Task: estimate the rev-vdW-DF2 result for SiH3 adsorbate on Ir(111) with a preadsorbed Me-amd density of 2.5 nm⁻² (1.61 nm² cell, Me-amd: N,N'-dimethylacetamidinate) (remark: a bond is so stretched that an adsorbate may be little more than its pieces).
Answer: net charge of the adsorbed species by Bader analysis 0.63 e, ΔWF on adsorption 0.02 eV and highest unscaled harmonic adsorbate frequency ω_max 2036 cm^-1